crystal; symmetry; case; functional; result
Rh₅Sn₃; Cmmm; -2.4% biaxial strain in the (001) plane; r²SCAN; "longest Rh–X distance (X = first-shell neighbor) 3.063 angstrom; strain perpendicular to the (001) plane 2.418 %"
Rh₆Pt; C2/m; +1.6% uniaxial strain along [010]; r²SCAN; "longest Rh–X distance (X = first-shell neighbor) 2.746 angstrom; mean ε_trans -0.494 %"